First-principles data

Compound  Symmetry  Case  Theory  Remark  Result  lab value
Ba2CuAgCd2S5  Cm  ε_biax = +0.75% in the (001) plane  HSE06  -  unit cell dimension a 14.67 Å; lattice constant b 4.213 Å; unit cell dimension c 9.555 Å; crystal density 5.173 g/cm3; nearest-neighbor distance averaged over all atoms 2.599 Å; minimum distance from Cu to its nearest neighbors 2.316 Å  -
Ru2CuPtO8  Immm  -1.5% biaxial strain in the (100) plane  r2SCAN  -  unit cell dimension a 6.312 Å; lattice constant b 6.179 Å; unit cell dimension c 6.288 Å; crystal density 7.973 g/cm3; nearest-neighbor distance averaged over all atoms 1.900 Å; minimum distance from O to its nearest neighbors 1.854 Å  -
ScGaAl2N4  Pmm2  -  r2SCAN  -  unit cell dimension a 3.195 Å; lattice constant b 6.405 Å; unit cell dimension c 4.535 Å; crystal density 4.020 g/cm3; nearest-neighbor distance averaged over all atoms 1.933 Å  -
PoGa2Se4  I4/m  -  r2SCAN  -  unit cell dimension a 7.763 Å; unit cell dimension c 6.430 Å; crystal density 5.694 g/cm3; nearest-neighbor distance averaged over all atoms 2.500 Å  -
CaTlInBr4  Cm  -  HSE06  doubtful: two programs disagree under PBEsol  unit cell dimension a 14.54 Å  -
SrCaSb  I4/mmm  -  r2SCAN  -  unit cell dimension a 4.892 Å; unit cell dimension c 17.34 Å; crystal density 3.993 g/cm3; nearest-neighbor distance averaged over all atoms 3.351 Å; mean Sr–neighbor distance (13 nearest neighbors) 3.882 Å  -
Cs3Ag3Sb2  R-3m  -  r2SCAN  -  unit cell dimension a 6.711 Å; unit cell dimension c 23.23 Å; crystal density 5.311 g/cm3; nearest-neighbor distance averaged over all atoms 3.190 Å  -
ordered ZnSe0.75Te0.25  Pmm2  -  r2SCAN+rVV10  -  unit cell dimension a 4.114 Å; lattice constant b 8.214 Å; unit cell dimension c 5.607 Å; crystal density 5.486 g/cm3; nearest-neighbor distance averaged over all atoms 2.529 Å; mean Se–neighbor distance (4 nearest neighbors) 2.513 Å  -
wolframite-type InVO4  P2/c  -  HSE06  -  unit cell dimension a 4.729 Å; lattice constant b 5.634 Å; unit cell dimension c 4.930 Å; crystal density 5.813 g/cm3; nearest-neighbor distance averaged over all atoms 1.821 Å; cell angle beta (conventional cell) 92.12 degrees  InVO4 (phase not stated): density 4.61 g/cm³ (crystalline phase)
cesium silver bismuth bromide  Fm-3m  at a pressure of 1 GPa  r2SCAN  -  unit cell dimension a 11.21 Å; crystal density 5.015 g/cm3; nearest-neighbor distance averaged over all atoms 3.013 Å; minimum distance from Ag to its nearest neighbors 2.768 Å; distance from silver to the furthest atom in its first coordination sphere 2.768 Å; relative volume variation -3.525 %  Cs2AgBiBr6 (Fm-3m) at ambient pressure: a = 11.271 Å
Al2BP2As  I-4m2  ε_biax = -0.8% in the (001) plane  r2SCAN  -  unit cell dimension a 3.625 Å; unit cell dimension c 16.33 Å; crystal density 3.120 g/cm3; nearest-neighbor distance averaged over all atoms 2.228 Å; minimum distance from Al to its nearest neighbors 2.332 Å; distance from aluminum to the furthest atom in its first coordination sphere 2.376 Å  -
RbCsSc2S4  P-6m2  -  r2SCAN  -  unit cell dimension a 3.863 Å; unit cell dimension c 15.53 Å; crystal density 3.611 g/cm3; nearest-neighbor distance averaged over all atoms 2.807 Å  -